At the transition-state theory on r²SCAN+rVV10 level, the reaction O-H* + Ru(EtCp)2 → O-Ru(EtCp)* + EtCpH (Ru(EtCp)2 = bis(ethylcyclopentadienyl)ruthenium) at a full inhibitor layer of acetylacetone (enol) (bound by Hacac + OH* → C5H7O2* + H2O; 3.6 per nm²), less one molecule per cell, on amorphous Al2O3 with 7.2 OH per 100 Å² of surface (A = 1.11 nm², P = 10 Pa) (remark: not checked against measurements; an unconfirmed saddle; one patch of a glass that a learned potential made; the separated products may be too high; the slab has a lower form; with estimated vibrations) shows a log10 of the net rate per site in s⁻¹ at 150 °C, for this reaction in the absence of competing ones of -28.4, a log10 of the net rate per site in s⁻¹ at 250 °C, for this reaction in the absence of competing ones of -23.3 and a log10 of the net rate per site in s⁻¹ at 350 °C, for this reaction in the absence of competing ones of -20.0.
At the transition-state theory on HSE06-D3(BJ)//r²SCAN+rVV10 level, the reaction C5HF6O2* + H* → Hhfac at a full inhibitor layer of hexafluoroacetylacetone (enol) (bound by Hhfac + OH* → C5HO2F6* + H2O; 2.5 per nm²) on amorphous HfO2 with 6.7 OH per nm² (1.19 nm² cell) (remark: r2SCAN+rVV10 missed its lab check on layers' densities and losses; one patch of a glass that a learned potential made) shows a log10 of the net rate per site in s⁻¹ at 150 °C, for this reaction in the absence of competing ones of -6.9, a log10 of the net rate per site in s⁻¹ at 250 °C, for this reaction in the absence of competing ones of -3.0, a log10 of the net rate per site in s⁻¹ at 350 °C, for this reaction in the absence of competing ones of -0.4 and a log10 of the net rate per site in s⁻¹ at 450 °C, for this reaction in the absence of competing ones of 1.5.
According to transition-state theory on optB88-vdW//r²SCAN+rVV10, the reaction AlCl3 → AlCl2* + Cl* at a full inhibitor layer of aniline (bound by aniline → C6H6N* + ½ H2; 2.0 per nm²), less one molecule per cell, on bare W(110) (1.48 nm² cell, gas at 10 Pa) (remark: not checked against measurements; the product can fall back, so it assumes a further step that takes 1 s; with estimated vibrations) has a log10 of the net rate per site in s⁻¹ at 150 °C, for this reaction in the absence of competing ones of 2.3, a log10 of the net rate per site in s⁻¹ at 250 °C, for this reaction in the absence of competing ones of 1.9 and a log10 of the net rate per site in s⁻¹ at 350 °C, for this reaction in the absence of competing ones of 1.6.
At the transition-state theory on r²SCAN+rVV10 level, the reaction MoO2Cl2 → MoOCl2* + O* at a full inhibitor layer of trimethoxy(propyl)silane (bound by Si(nPr)(OMe)3 → SiC6H15O3* + ½ H2; 1.9 per nm²) on bare Ru(0001) (1.57 nm² cell, gas at 10 Pa) (remark: not checked against measurements; from a constrained structure, not a true saddle; the adsorbed precursor is ionized, so this holds only at about one per cell; the inhibitors move aside, over an unknown barrier; the product can fall back, so it assumes a further step that takes 1 s; the top may be a constrained point on the way into the layer; with estimated vibrations) shows a log10 of the net rate per site in s⁻¹ at 250 °C, for this reaction in the absence of competing ones of 4.2, a log10 of the net rate per site in s⁻¹ at 400 °C, for this reaction in the absence of competing ones of 4.2 and a log10 of the net rate per site in s⁻¹ at 550 °C, for this reaction in the absence of competing ones of 3.1.
At the transition-state theory on HSE06-D3(BJ)//r²SCAN+rVV10 level, the reaction Mo(CO)6 → MoC6O6(NH2)* (in which the surface's Si-N bond parts, with what it took from the surface in brackets) at a full inhibitor layer of butyltrihydroxysilane (bound by Si(nBu)(OH)3 + NH2* → SiC4H11O3* + NH3; 3.4 per nm²), less one molecule per cell, on a-Si3N4 surface bearing 4.3 NH2 groups and 4.3 NH groups per nm² (A = 1.16 nm², P = 10 Pa) (remark: not checked against measurements; its edge-sharing tetrahedra may be unusually reactive; one patch of a glass that a learned potential made; the product can fall back, so it assumes a further step that takes 1 s; the reference layer relaxed to a lower form; the slab has a lower form; with estimated vibrations) shows a log10 of the net rate per site in s⁻¹ at 150 °C, for this reaction in the absence of competing ones of -17.5, a log10 of the net rate per site in s⁻¹ at 250 °C, for this reaction in the absence of competing ones of -16.5 and a log10 of the net rate per site in s⁻¹ at 350 °C, for this reaction in the absence of competing ones of -15.9.
At the transition-state theory on HSE06-D3(BJ)//r²SCAN+rVV10 level, the reaction [C6H6N]* + TiCl4 → Cl* + [C6H6N]TiCl3 at a full inhibitor layer of aniline (bound by aniline + OH* → C6H6N* + H2O; 2.7 per nm²) on amorphous TiO2 with 4.1 OH per 100 Å² of surface (A = 1.46 nm², P = 10 Pa) (remark: not checked against measurements; a lower path may exist; from a constrained structure, not a true saddle; in the adsorbed product the ligand only bridges to the surface; one patch of a glass that a learned potential made; the products lie above the transition state; the top may be a constrained point on the way into the layer; with estimated vibrations) shows a log10 of the net rate per site in s⁻¹ at 150 °C, for this reaction in the absence of competing ones of -10.5, a log10 of the net rate per site in s⁻¹ at 250 °C, for this reaction in the absence of competing ones of -5.1 and a log10 of the net rate per site in s⁻¹ at 350 °C, for this reaction in the absence of competing ones of -1.4.
According to transition-state theory on HSE06-D3(BJ)//r²SCAN+rVV10, the reaction O-[C4H12NSi]* + CoCp2 → O-Co(C5H5)* + [C4H12NSi]C5H5 (CoCp2 = bis(cyclopentadienyl)cobalt) at a full inhibitor layer of bis(dimethylamino)dimethylsilane (bound by SiMe2(NMe2)2 + H* → SiC4H12N* + C2H7N; 2.1 per nm²) on amorphous SiO2 with 4.1 OH per 100 Å² of surface (A = 1.45 nm², P = 10 Pa) (remark: not checked against measurements; from a constrained structure, not a true saddle; its electronic state is in doubt; one patch of a glass that a learned potential made; the final products' energy is unknown; the slab has a lower form; with estimated vibrations) has a log10 of the net rate per site in s⁻¹ at 150 °C, for this reaction in the absence of competing ones of -40.0, a log10 of the net rate per site in s⁻¹ at 250 °C, for this reaction in the absence of competing ones of -32.5 and a log10 of the net rate per site in s⁻¹ at 350 °C, for this reaction in the absence of competing ones of -27.4.
At the transition-state theory on rev-vdW-DF2//r²SCAN+rVV10 level, the reaction MoCl5 → MoCl4* + Cl* at a full inhibitor layer of 1-hexyne (bound by BuCCH → C6H9* + ½ H2; 5.9 per nm²) on pristine Mo(110) (A = 1.54 nm², P = 10 Pa) (remark: not checked against measurements; a structure isn't fully relaxed; from a constrained structure, not a true saddle; the adsorbed precursor is ionized, so this holds only at about one per cell; the final products' energy is unknown; the top may be a constrained point on the way into the layer; with estimated vibrations) shows a log10 of the net rate per site in s⁻¹ at 250 °C, for this reaction in the absence of competing ones of -29.4, a log10 of the net rate per site in s⁻¹ at 400 °C, for this reaction in the absence of competing ones of -23.1 and a log10 of the net rate per site in s⁻¹ at 550 °C, for this reaction in the absence of competing ones of -19.0.
According to transition-state theory on r²SCAN+rVV10, the reaction C2H3O2* + H2O → AcOH + OH* at a full inhibitor layer of acetic acid (bound by AcOH → C2H3O2* + ½ H2; 6.7 per nm²) on pristine Cu(111) (A = 1.48 nm², P = 10 Pa) (remark: this method missed its lab check on layers' densities and losses; includes a rearrangement of the surface; other bonds change too) has a log10 of the net rate per site in s⁻¹ at 150 °C, for this reaction in the absence of competing ones of -1.4, a log10 of the net rate per site in s⁻¹ at 250 °C, for this reaction in the absence of competing ones of -0.1, a log10 of the net rate per site in s⁻¹ at 350 °C, for this reaction in the absence of competing ones of 0.3 and a log10 of the net rate per site in s⁻¹ at 450 °C, for this reaction in the absence of competing ones of 0.4.
At the transition-state theory on r²SCAN+rVV10 level, the reaction C3H9Si* + H2O → C3H10OSi + H* at a full inhibitor layer of (dimethylamino)trimethylsilane (bound by SiMe3(NMe2) + H* → SiC3H9* + C2H7N; 2.7 per nm²) on amorphous MoO3 surface bearing 4.1 OH groups per square nanometer, a model of the native oxide on Mo metal (A = 1.46 nm², P = 10 Pa) (remark: this method missed its lab check on layers' densities and losses; an approximate top, which may be no true saddle; one patch of a glass that a learned potential made; the loss may only thin the layer; with estimated vibrations) shows a log10 of the net rate per site in s⁻¹ at 150 °C, for this reaction in the absence of competing ones of -9.9, a log10 of the net rate per site in s⁻¹ at 250 °C, for this reaction in the absence of competing ones of -7.8, a log10 of the net rate per site in s⁻¹ at 350 °C, for this reaction in the absence of competing ones of -6.5 and a log10 of the net rate per site in s⁻¹ at 450 °C, for this reaction in the absence of competing ones of -5.4.
According to transition-state theory on HSE06-D3(BJ)//r²SCAN+rVV10, the reaction TiI4 → TiI3* + I* (opening one of the surface's Si-Si bonds) on Si(100)-(2×1), with one H on each dimer atom (1.18 nm² cell, gas at 10 Pa) (remark: r2SCAN+rVV10 missed its lab check on sticking probabilities; the product can fall back, so it assumes a further step that takes 1 s; with estimated vibrations) has a log10 of the net rate per site in s⁻¹ at 150 °C, for this reaction in the absence of competing ones of -14.6, a log10 of the net rate per site in s⁻¹ at 250 °C, for this reaction in the absence of competing ones of -14.6, a log10 of the net rate per site in s⁻¹ at 350 °C, for this reaction in the absence of competing ones of -14.6 and a log10 of the net rate per site in s⁻¹ at 450 °C, for this reaction in the absence of competing ones of -14.5.
At the transition-state theory on optB88-vdW//r²SCAN+rVV10 level, the reaction [C4H9S]* + MoF6 → F* + [C4H9S]MoF5* at a full inhibitor layer of butanethiol (bound by BuSH → C4H9S* + ½ H2; 5.6 per nm²) on bare TiN(100) surface (A = 1.78 nm², P = 10 Pa) (remark: not checked against measurements; from a constrained structure, not a true saddle; in the adsorbed product the ligand only bridges to the surface; its electronic state is in doubt; other bonds change too; the adsorbed precursor is ionized, so this holds only at about one per cell; the reference layer relaxed to a lower form; the top may be a constrained point on the way into the layer; with estimated vibrations) shows a log10 of the net rate per site in s⁻¹ at 250 °C, for this reaction in the absence of competing ones of -9.7, a log10 of the net rate per site in s⁻¹ at 400 °C, for this reaction in the absence of competing ones of -7.5 and a log10 of the net rate per site in s⁻¹ at 550 °C, for this reaction in the absence of competing ones of -8.2.
According to transition-state theory on r²SCAN+rVV10, the reaction C5H13O2Si* + H2O → C5H14O3Si + H* at a full inhibitor layer of trimethoxy(propyl)silane (bound by Si(nPr)(OMe)3 + H* → SiC5H13O2* + CH4O; 1.6 per nm²) on amorphous Ta2O5 with 4.7 OH per 100 Å² of surface (A = 1.27 nm², P = 10 Pa) (remark: this method missed its lab check on layers' densities and losses; one patch of a glass that a learned potential made; other bonds change too; the loss may only thin the layer; the slab has a lower form; with estimated vibrations) has a log10 of the net rate per site in s⁻¹ at 150 °C, for this reaction in the absence of competing ones of -21.2, a log10 of the net rate per site in s⁻¹ at 250 °C, for this reaction in the absence of competing ones of -17.0, a log10 of the net rate per site in s⁻¹ at 350 °C, for this reaction in the absence of competing ones of -14.1 and a log10 of the net rate per site in s⁻¹ at 450 °C, for this reaction in the absence of competing ones of -12.0.
At the transition-state theory on r²SCAN+rVV10 level, the reaction O-H* + Ru(EtCp)2 → O-Ru(EtCp)* + EtCpH (Ru(EtCp)2 = bis(ethylcyclopentadienyl)ruthenium) at a full inhibitor layer of butylphosphonic acid (bound by BuPO3H2 + OH* → PC4H10O3* + H2O; 1.4 per nm²) on amorphous WO3 with 4.1 × 10¹⁴ OH/cm² (model of W native oxide) (A = 1.46 nm², P = 10 Pa) (remark: not checked against measurements; an upper limit; assumes that the by-product leaves freely; from a constrained structure, not a true saddle; its electronic state is in doubt; one patch of a glass that a learned potential made; the final products' energy is unknown; with estimated vibrations) shows a log10 of the net rate per site in s⁻¹ at 150 °C, for this reaction in the absence of competing ones of -5.7, a log10 of the net rate per site in s⁻¹ at 250 °C, for this reaction in the absence of competing ones of -4.9 and a log10 of the net rate per site in s⁻¹ at 350 °C, for this reaction in the absence of competing ones of -4.3.
At the transition-state theory on r²SCAN+rVV10 level, the reaction Ru(chd)(CO)3 → Ru(chd)(CO)2* + CO (Ru(chd)(CO)3 = tricarbonyl(1,3-cyclohexadiene)ruthenium) on AlN(0001) surface terminated by NH2 on three quarters of the top Al and by NH3 on the remaining quarter (A = 1.00 nm², P = 10 Pa) (remark: this method missed its lab check on sticking probabilities; the polar slab has an unscreened field) shows a log10 of the net rate per site in s⁻¹ at 150 °C, for this reaction in the absence of competing ones of -18.8, a log10 of the net rate per site in s⁻¹ at 250 °C, for this reaction in the absence of competing ones of -15.3, a log10 of the net rate per site in s⁻¹ at 350 °C, for this reaction in the absence of competing ones of -12.8 and a log10 of the net rate per site in s⁻¹ at 450 °C, for this reaction in the absence of competing ones of -11.1.